Task: estimate the AM05+SOC result for B2 MgTl (+0.75% biaxial strain in the (001) plane).
Answer: density of states within about 0.2 eV of the Fermi energy 0.378 states/eV per atom and mean magnitude of the group velocity on the Fermi surface 12.14 10⁵ m/s

Q: What does DFT-PBEsol give for the Co-Pt-Cu compound Co2PtCu4 (R3m) (-3.6% biaxial strain in the (0001) plane)?
A: The lattice parameter a is 2.485 Å, the c is 44.47 Å, the mass density is 11.88 g/cm3, the average nearest-neighbor distance is 2.485 Å, the shortest Co nearest-neighbour distance is 2.485 Å and the first-shell Co bond distance (max.) is 2.635 Å.

Task: estimate the DFT (LDA) result for TiMoSe2Te2 (Pm) (at 1 GPa).
Answer: atomic volume 22.2 Å³ per atom

Task: estimate the PET-OMAD-S (machine-learned potential) result for LiNCO (R3m).
Answer: atomic volume 10.7 Å³ per atom

Task: estimate the DFT-HSE06 result for HfZr2TiO8 (Cmm2).
Answer: theoretical minimum direct energy gap 4.264 eV

Q: What does DFT-r2SCAN give for ZrAu2 (I4/mmm)?
A: The atomic volume is 18.7 Å³ per atom.

Task: estimate the SevenNet-0 (machine-learned potential) result for the rubidium hafnium oxide Rb2Hf2O5 (P4/mmm).
Answer: atomic volume 16.9 Å³ per atom

Q: What does DFT-PBE give for the magnesium zinc oxide MgZn5O6 (Cm) (-0.8% biaxial strain in the (001) plane)?
A: The lattice parameter a is 11.90 Å, the unit-cell parameter b is 3.268 Å, the c is 7.824 Å, the mass density is 5.041 g/cm3, the average nearest-neighbor distance is 1.993 Å and the shortest O nearest-neighbour distance is 1.974 Å.